Simulation summary

At the r2SCAN meta-GGA level, the (110) facet of GeO₈Ti₃ (C222) shows a surface energy of 1.0 J/m².